DFT results

cubic hafnia [Pa-3] by r2SCAN (remark: doubtful: two programs disagree under PBEsol) → extinction coefficient at 193 nm 1.871
pyrochlore Lu2V2O7 [Fd-3m], P = 4 GPa by PBEsol+DMFT → largest lasting moment of a d shell in the paramagnet 0.984 μB, largest instantaneous moment of a d shell 1.524 μB
tetragonal HfNbMn2 [P4/mmm] by PBEsol → formation energy -0.19 eV/atom
tetragonal La4SbS7 [P-4m2] by HSE06 → volume 23.5 Å³/atom